Ni4Zn (R-3m, #166), neutral Vac_Ni center (next to 12 Ni), 35-atom supercell by PBEsol → average nearest-neighbor outward relaxation at the defect site -0.026 Å, greatest distance moved by any host atom 0.042 Å